Calculated properties

Calculations on the Sr6NaO6F (3-2-12) surface [#148] with GGA-PBEsol yield a surface energy of 0.53 J/m2.